Simulation summary

PET-OMat-S (machine-learned potential) run on MgZn3Te4 (P-43m) finished: longitudinal wave velocity of the polycrystalline aggregate = 3.616 km/s, transverse elastic wave velocity in the polycrystal = 1.919 km/s, elastic Debye temperature θD = 203.6 K
LDA run on Au2MgSiS4 (I-42m) (remark: without LO-TO splitting) finished: highest Γ-point phonon frequency = 492 cm^-1
r2SCAN+D3(BJ) run on C2H6Cd (P21/c), at 6 GPa finished: maximum first-shell H–neighbour separation r_max = 1.089 Å, volume change = -22.74 %
SevenNet-l3i5 (machine-learned potential) run on Bi2Sb4O8BrCl (I4/mmm) finished: bulk modulus K = 54 GPa
r²SCAN run on Al2Ru (I4/mmm), +1.5% biaxial strain in the (100) plane finished: lattice parameter c = 8.565 Å, theoretical density = 6.139 g/cc, avg. NN distance rNN = 2.595 Å, shortest Ru–X distance (X in the first shell) = 2.595 Å, maximum first-shell Ru–neighbour separation r_max = 3.168 Å, out-of-plane strain normal to (100) = -0.990 % [measured: unstrained Al2Ru (Fddd): density = 6.206 g/cm³ (X-ray)]
CHGNet 0.3.0 (machine-learned potential) run on TiW2CrN4 (P3m1), -3.6% biaxial strain in the (0001) plane finished: volume = 9.3 Å^3/atom
r²SCAN run on Ti7W5 (Cmmm), -1.5% biaxial strain in the (001) plane finished: volume = 16.2 Å^3/atom
TM run on In2Ca3O6 (I4/mmm), on the lattice of Sr3In2O6 finished: strong-absorption onset (α = 10 μm⁻¹) = 3.345 eV, reflectivity R(λ = 589 nm) = 14.93 %, refractive index at 589 nm = 2.193, imaginary refractive index (589 nm) = 0.342, refractive index at 193 nm = 1.833, imaginary refractive index (193 nm) = 1.446
r²SCAN run on Ta2VO6 (P42/mnm) (remark: not the ground state) finished: highest spin moment of any atom = 2.446 μ_B, median photon energy of the optical transitions = 2.231 eV
r²SCAN run on AuAgBa4O6 (Cmcm), at 20 GPa finished: electron band mass = 0.97 mₑ
HSE06 run on Bi3SbV4O16 (P2), -0.8% biaxial strain in the (100) plane finished: calculated lowest direct bandgap = 3.008 eV
GGA-PBEsol run on Pd3Pt (Cmmm) finished: volume = 14.6 Å^3/atom
PET-OMAD-S (machine-learned potential) run on Hf5Ru3 (P4/mmm) finished: formation enthalpy = -0.53 eV/atom
HSE06 run on Sn6SSe4Te (P3m1) (remark: doubtful) finished: calculated lowest direct bandgap = 0.318 eV
AM05 run on Cd2Au2La (I4/mmm) finished: calculated energy band gap = 0.00 eV
LDA run on CrFe2Ni9 (P4/mmm) finished: volume = 10.3 Å^3/atom
WC run on TiZr2TaN2 (Amm2) finished: formation enthalpy = -1.29 eV/atom
LDA run on Rb (I4/mmm) finished: density of electronic states g(E) within roughly 0.2 eV on either side of the Fermi level = 0.889 states/eV per atom, average Fermi velocity = 7.063 10⁵ m/s, energy relative to the body-centred cubic (bcc) structure = -0.61 meV/atom
r²SCAN run on Sn2Cd2PSb3 (C2), -1.2% biaxial strain in the (001) plane finished: volume = 31.9 Å^3/atom
r²SCAN run on HgZnCdMgTe4 (Pmm2), +2% uniaxial strain along [010] finished: calculated energy band gap = 1.04 eV
r2SCAN+D3(BJ) run on C36H30N4 (P-1), at 2 GPa (remark: without LO-TO splitting) finished: highest Γ-point phonon frequency = 3263 cm^-1
HISS run on Ni2Pt3CoSi3 (Imm2), +0.5% uniaxial strain along [001] finished: volume = 13.1 Å^3/atom
GGA-PBEsol run on NiZrGe (Pnma) finished: volume = 15.2 Å^3/atom
GGA-PBEsol run on Al5PtCo4 (P4/mmm), -0.8% biaxial strain in the (001) plane finished: density of electronic states g(E) within roughly 0.2 eV on either side of the Fermi level = 0.325 states/eV per atom, E_strain = 1.338 meV/atom, direction-averaged in-plane stress σip (positive for tension) = -2.287 GPa